C₈H₆CrO₄ in P1̄ / r2SCAN+rVV10 / energy of formation -0.3 eV per atom
tantalum niobium indium carbide TaNbInC in P6̄m2 / r²SCAN / energy of formation -0.5 eV per atom